Crystal	Space group	Case	Theory	Result
Ra4S3O	C2/m	-	PET-MAD-S 1.6+D3(BJ) (machine-learned potential)	largest normal-mode wavenumber at the simulation cell's Brillouin-zone center 315.6 1/cm; ΔH_mix relative to RaO (P63/mmc) and RaS (P63/mmc) 82.36 meV per atom
Mn₂CdSi	No. 123	-	optPBE-vdW	lowest optical phonon frequency at Γ (imaginary shown as negative) 98.30 1/cm
Ta2Ti2Ir3Rh	Fmmm	-	DFT (PBEsol)	lowest optical phonon frequency at Γ (imaginary shown as negative) 47.16 1/cm
Fe₂Si (diiron silicide)	No. 164	[0001]–[112̄0] shear strain: +2.25%	DFT (PBEsol)	electronic density of states near the Fermi level (within about 0.2 eV) 0.578 states/eV per atom; spin polarisation in the vicinity of the Fermi level 52.99 %; largest atomic spin magnetic moment 2.549 Bohr magnetons; strain energy per atom 2.050 meV per atom; τ 2.773 GPa
Hf₃SSe₅	No. 157	-	DFT-LDA	electron band mass 0.46 m_e
AgCuMgSnTe₄	No. 82	under uniaxial strain of +1% in the [001] direction	r2SCAN+D3(BJ)-ATM	strain energy per atom 0.277 meV per atom; uniaxial stress (+ tensile, − compressive) 0.288 GPa
GaAl4N5	Immm	-	hybrid DFT (HSE06)	computed bandgap energy 4.54 eV
CuAuCdGeTe4	I-4	-	DFT (r2SCAN)	ρ_calc 6.600 g/cm^3; average nearest-neighbor distance 2.630 Å; cell length a 6.284 Å; c 12.18 Å; average distance from the Ge site to its 4 nearest neighbors 2.646 Å